With CHGNet 0.3.0 (machine-learned potential), we obtain for PtLu2 [Pnma] (remark: doubtful: it relaxed to a cell whose proportions differ from the given one's by over 8%) a cell volume per atom of 23.4 Å3/atom.